| Compound | Space group | Case | Method | Remark | Result |
|---|---|---|---|---|---|
| TaSi2 | P6222 | cobalt diffusion by exchange with a vacancy, occupying the Ta lattice site, associated with a missing Ta atom | r²SCAN | - | cobalt Bader net charge in the minimum-energy state -0.10 e; Co magnetic moment in the lowest-energy configuration 0.72 μB; ΔV_rel (ground state) -11.5 Å^3; nearest cobalt-silicon separation in the lowest-energy state 2.46 Å; nearest cobalt-tantalum separation in the lowest-energy state 3.17 Å |
| Ti(NH)Br4* → TiBr4* + NH* on N/Ti-terminated TiN(100) | - | - | RPBE//rev-vdW-DF2 | - | activation energy (Ea) relative to the adsorbed reactant state 2.20 eV |
| amorphous oxide with a metal composition of In:Ga:Zn = 1:1:2 | - | O atom (bonded to 1 In, 1 Ga and 1 Zn; 3.89 Å from the defect) at an O vacancy (charge +2; the missing O was bonded to 2 Ga and 1 Zn; nearest metals Ga at 2.1 Å, Zn at 2.4 Å, Zn at 3.1 Å, Ga at 3.2 Å and Zn at 3.5 Å) | r²SCAN | such values missed their lab check; a learned potential made the glass | ¹⁷O quadrupolar coupling constant C_Q 3.88 MHz; EFG tensor asymmetry 0.57 |
| single Co adatom on free-standing pristine monolayer h-BN under 6% biaxial tensile strain | - | - | HSE06+rVV10 on r2SCAN+rVV10 geometries | not checked against measurements; assumes that the spin changes freely | penetration barrier through the sheet from the landing site 2.35 eV |
| P–Mn pair (neutral atoms, isolated) | - | lowest-energy spin-unrestricted solution found | scalar-relativistic CCSD(T) | unlike r2SCAN's | twice the total spin projection (2S_z) at 1.2 Å 4; twice the total spin projection (2S_z) at 1.3 Å 2; twice the total spin projection (2S_z) at 1.5 Å 2; twice the total spin projection (2S_z) at 1.6 Å 2 |
| near-interfacial V_O in an amorphous Al2O3/InGaZn4O7 bilayer, both layers amorphous | - | 1.3 Å into the amorphous Al2O3 from interface 2, total charge +1, reaction: H in the O vacancy → the vacancy + H on a nearby anion | HISS + transition-state theory with a kT/h prefactor | one path at one site in one model; the products have a lower arrangement; not checked against measurements | common logarithm of the zero-point-corrected back-reaction rate in s⁻¹ at 125 °C 10.5; common logarithm of the zero-point-corrected back-reaction rate in s⁻¹ at 400 °C 11.7 |
| gas-phase DEA reaction ZrOBr2 + e⁻ → ZrOBr + Br⁻ | - | - | PBE0-D3(BJ)//ωB97X-D3(BJ) | not checked against measurements | thermodynamic threshold (T = 0 K) 1.11 eV |
| amorphous SiO2 with 4.1 OH per nm² | - | reaction [C2H3O2]* + Hf(MeCp)2Me2 → Me* + [C2H3O2]Hf(MeCp)2Me (Hf(MeCp)2Me2 = dimethylbis(methylcyclopentadienyl)hafnium) at a full inhibitor layer of acetic acid (bound by AcOH + OH* → C2H3O2* + H2O; 3.4 per nm²), less one molecule per cell,, 1.45 nm² cell | HSE06-D3(BJ)//r2SCAN+rVV10 | not checked against measurements; one patch of a glass that a learned potential made; the slab has a lower form | reaction energy to the adsorbed products, relative to the separated reactants -1.78 eV; net reaction energy with reactants and products at infinite separation -0.64 eV |
| β-Si3N4(0001) with NH2 and NH coverages of 6.0 and 6.0 nm⁻² | - | band of the symmetric N-H stretch of weakly hydrogen-bonded NH2 bonded to Si (9 modes per cell), 1.5 nm² surface cell | rev-vdW-DF2 | - | bond length averaged over the stretching bonds 1.021 Å |
| Rh | Fm-3m | freestanding 1.14-nm-thick (100)-oriented thin film, at 300 K, for charge transport in the [001] direction in a slab of 6 atomic planes | RPBE on rescaled r2SCAN geometries | not checked against measurements | ballistic conductance per unit width at E − EF = -0.2 eV 27.9 G₀/nm; ballistic conductance per unit width at E − EF = -0.1 eV 28.2 G₀/nm; ballistic conductance per unit width at E − EF = +0.1 eV 26.4 G₀/nm; ballistic conductance per unit width at E − EF = +0.2 eV 27.4 G₀/nm |
| gas-phase electron–LaCl3(AsH3) collision process yielding the LaCl2(AsH3)⁺ fragment ion, a neutral Cl atom and 2 free electrons | - | - | r2SCAN-D4//ωB97X-D3(BJ) | not checked against measurements | thermodynamic threshold (T = 0 K) 10.77 eV |
| TiAlN2 | I41/amd | interstitial Cu, an ordered alloy | optB86b-vdW on r2SCAN geometries | not checked against measurements | heat of solution of Cu from bulk copper 7.58 eV |
| threefold-coordinated (sp²) amorphous BN | - | reaction B-N + H2 → B-H + H-N of one molecule with one B-N bond, attack on B bonded to 3 N, cleaving one typical 1.46 Å bond to N that links 3 B, at 119° and 129° to that bond | PBE0-D3(BJ) on r2SCAN+rVV10 geometries | the glass is a bond-switching model; the attacked bond doesn't fully break | calculated band gap Eg at Γ for the transition structure 3.99 eV; calculated product-state energy gap of the cell at the Gamma point 3.91 eV |
| reaction AlH(CH3)2* → AlH(CH3)* + CH3* on Al-terminated θ-CuAl2(001) precovered with 15.7 Al per nm² | - | supercell area of 1.46 nm² | harmonic transition-state theory on rev-vdW-DF2 | this method missed its lab check on clean surfaces' barriers | log10 kf(200 °C) in s⁻¹ 8.2; log10 kf(300 °C) in s⁻¹ 8.9; log10 kf(400 °C) in s⁻¹ 9.4; log10 of the reverse reaction rate per site in s⁻¹ at unit coverages and 300 °C 7.2; log10 of the reaction probability per gas-surface collision at 300 °C 0.0 |
| amorphous oxide with a metal composition of In:Ga:Zn = 1:3:2 | - | O atom (bonded to 1 In, 1 Ga and 2 Zn; 2.93 Å from the defect) at an O vacancy holding one H (charge +1; as H on metal; the missing O was bonded to 1 In, 1 Ga and 1 Zn; nearest metals Zn at 1.7 Å, Ga at 2.0 Å, In at 2.6 Å, Ga at 3.1 Å and Ga at 3.2 Å) | LAK on r2SCAN geometries | such values missed their lab check; a learned potential made the glass | ¹⁷O quadrupolar coupling constant C_Q -2.32 MHz |
| surface site with coordination number 5 on α-AlF3(01-12) | - | reaction Al* + 3 F* + 2 Hacac(g) → Al vacancy + AlF(acac)2(g) + 2 HF(g) at a top Al atom (originally bonded to 5 F), 1.92 nm² supercell | HSE06-D3(BJ)//r2SCAN+rVV10 | r2SCAN+rVV10 missed its lab check on which materials etch | net reaction energy per atom removed 4.13 eV |